Crystal, Symmetry, Method, Product of resistivity and electron mean free path along the least favourable axis [×10⁻¹⁶ Ω m²]
tetragonal K8 Sr1 Te6, I-42m, r2SCAN+rVV10, 335